DFT results

Hf2NbAg in P4/mmm, neutral Nb-site vacancy, 32-atom host supercell by DFT-r2SCAN -> DOS near EF (about ±0.4 eV) 0.989 states/eV per atom
Li2CdSiS4(100) in I-4, thickness t = 8.4 Å by PET-OMAD-S+D3(BJ) (machine-learned potential) -> surface formation energy 0.84 J m-2
4Ha-TaSe2, Sn at the Se position (site 1 of 4), substituted fraction x = 1/32 by HSE06+D3(BJ) (remark: doubtful: the cells may differ in a second way, such as a distortion that only some of them made, so their differences needn't come from the stated change) -> DOS near EF (about ±0.4 eV) 0.369 states/eV per atom
Ti3MoPt(001) in Cmcm, thickness t = 6.6 Å by DFT-HSE06 -> DOS near EF (about ±0.2 eV) 0.587 states/eV per atom
MgCdZn2Se4 in P3m1 by DFT-HSE06 -> cell parameter a 4.147 Å, lattice constant c 13.64 Å
RbO8 in P4/mmm, neutral Rb interstitial, 36-atom host supercell by r2SCAN+D3(BJ) -> DOS near EF (about ±0.4 eV) 0.444 states/eV per atom
Ca2Pd4Ga3Sn in P-4m2, neutral Sn-on-Pd antisite defect (site 2 of 3), 30-atom host supercell by DFT-HSE06 -> DOS near EF (about ±0.4 eV) 0.363 states/eV per atom
Mg6Ga5N in R-3c by DFT-PBEsol -> ΔEf -0.24 eV per atom